monoclinic InGa2Al3P6(1 0 0) surface (No. 5), 5.9 Å thick film by r²SCAN+D4 => electron affinity 5.0 eV
orthorhombic GeS2 (No. 43), Ti(Ge) (site 1 of 2), substituted fraction x = 1/12 by HSE06 hybrid DFT => theoretical largest Eg near the Fermi energy 2.553 eV, theoretical ε(lowest unoccupied) − ε(highest occupied) 2.553 eV; vs experiment: undoped GeS2 (phase not stated): band gap 3.4 eV
trigonal Y3NiIn3Si2 (No. 157), neutral Si(i), 27 atoms per supercell by HSE06 hybrid DFT => N(E) within ~0.4 eV of EF 0.373 states/eV per atom
Mo2Se3Te, neutral Vac(Te) in a sheet, 36 atoms per supercell by vdW-DF2 (remark: doubtful) => electron affinity 4.8 eV
stannite Cu2HgSnS4, Se(Sn), substituted fraction x = 1/5 by rMS-RPBEl (remark: doubtful: it includes the strain energy of another functional's geometry) => substitutional energy 2.6 eV
L12 Pt3In (Pm-3m), Rh substituting for In, 1 in 8 by optB88-vdW => N(E) within ~0.4 eV of EF 0.873 states/eV per atom
VMoC (P3m1) by r2SCAN meta-GGA => a 2.970 Å, lattice parameter c 4.562 Å, theoretical density 7.572 g cm⁻³, average distance from each atom to its closest neighbor 2.050 Å, shortest interatomic distance d_min 2.020 Å
trigonal AlB2P3 (No. 156), Se(P) (site 4 of 6), substituted fraction x = 1/18 by MS2 => theoretical largest Eg near the Fermi energy 0.214 eV, theoretical ε(lowest unoccupied) − ε(highest occupied) 0.000 eV
Y2Cr2C3 (C2/m) by MACE-MPA-0 (machine-learned potential) => V/N 13 A^3/atom
trigonal Zr2Sn3S10 (No. 164), Bi(Sn) (site 2 of 2), substituted fraction x = 1/9 by rVV10 (remark: doubtful) => total spin moment per cell 0.087 μ_B, largest local spin magnetic moment μ_spin 0.009 μ_B
IrRh3 (Pmmm), neutral Ir vacancy, 32-atom cell by r2SCAN meta-GGA => average displacement of first-nearest-neighbor atoms away from the defect site -0.022 Å, maximum atomic displacement in the host lattice 0.033 Å
trigonal MnSeF (No. 156), 2D form, 4-layer slab by r2SCAN meta-GGA => net spin moment 1.3 μB/atom
Zn-kapellasite (H6Cu3ZnO6Cl2), Fe(Cu), substituted fraction x = 1/6 by HISS (remark: doubtful) => theoretical largest Eg near the Fermi energy 2.879 eV
tetragonal TaRh(0 0 1) surface (No. 129), 11.9 Å thick film by SevenNet-0 (machine-learned potential) => specific surface energy 2.8 J/m²
tetragonal Ta4CoP(1 0 1) surface (No. 124), 7.7 Å thick film by r2SCAN meta-GGA => N(E) within ~0.2 eV of EF 0.839 states/eV per atom
monoclinic AsPSe3 (No. 12) by r²SCAN+D3(BJ) (remark: doubtful: the cell and its end members may not have kept one structure) => enthalpy of mixing ΔH_mix from the C2/m end members P2Se3 and As2Se3 7.980 meV per atom
cubic MgNi3B (No. 221), neutral Ni(Mg), supercell size: 35 atoms, reference: pure elements by HSE06 hybrid DFT (remark: doubtful: it includes the strain energy of another functional's geometry) => defect formation enthalpy ΔHf 2.3 eV
A15 Cr3Ir, Al(Ir), substituted fraction x = 1/8 by optPBE-vdW => N(E) within ~0.4 eV of EF 1.330 states/eV per atom
HfZrMoZn (F-43m), neutral Hf vacancy, 32-atom cell by r2SCAN meta-GGA => N(E) within ~0.4 eV of EF 0.781 states/eV per atom
orthorhombic RuWO5(1 1 0) surface (No. 51), 4.0 Å thick film by r2SCAN meta-GGA => specific surface energy 1.4 J/m²
monoclinic InAl2As3 (No. 9), Ge(In), substituted fraction x = 1/8 by r2SCAN meta-GGA (remark: doubtful) => substitutional energy 1.6 eV
cubic CaTl3(3 1 1) surface (No. 221), 7.2 Å thick film by r2SCAN meta-GGA => electron work function 3.3 eV
TaNb2W3C3 (P3m1) by r2SCAN meta-GGA => a 3.093 Å, lattice parameter c 14.32 Å
tetragonal CaCu4Zn4(1 0 1) surface (No. 87), 3.8 Å thick film by GGA-PBEsol (remark: doubtful) => N(E) within ~0.2 eV of EF 0.292 states/eV per atom
tetragonal WSi(0 0 1) surface (No. 129), 11.2 Å thick film by GGA-PBEsol => electron work function 4.3 eV
Au2InSn, slab cut parallel to the (100) plane, film thickness ca. 8 Å, Miller–Bravais indices {11-20} in the underlying hexagonal lattice by BEEF-vdW => theoretical VBM–CBM gap 0.0 eV
cubic TiWMoAl(1 1 0) surface (No. 216), 4.4 Å thick film by r2SCAN meta-GGA => N(E) within ~0.2 eV of EF 1.019 states/eV per atom
tetragonal Ba2YAg3Bi4 (No. 115) by GGA-PBEsol => N(E) within ~0.4 eV of EF 0.442 states/eV per atom
IrIn2O6 (Pnnm), neutral In vacancy, 36-atom cell, from the pure elements by HSE06 hybrid DFT (remark: doubtful: it includes the strain energy of another functional's geometry) => defect formation enthalpy ΔHf 6.5 eV
orthorhombic Mg6Pt8ZnCd (No. 65) by HLE17 => N(E) within ~0.4 eV of EF 0.234 states/eV per atom
hexagonal Lu3NiAl3Ge2 (No. 189) by PET-OMat-S (machine-learned potential) => heat of formation -0.7 eV/atom
monoclinic Zr2Ti3Ni2(0 1 0) surface (No. 12), 9.7 Å thick film by r2SCAN meta-GGA => N(E) within ~0.2 eV of EF 1.180 states/eV per atom